Simulation summary

| Compound | Method | Remark | Energy change when the adatom swaps with a surface atom [eV] |
|---|---|---|---|
| single W adatom on the Al_0.75Mg_0.25 top layer of Al(111) | r²SCAN+rVV10 | the adatom is metastable, as it's lower once it enters or rearranges the surface; functionals disagree on its spin; the added element's arrangement is assumed | -3.090 |